3R delafossite YCuO2 / WC / calculated bandgap: 2.64 eV [expt.: YCuO2 (phase not stated): optical gap = 3.5 eV]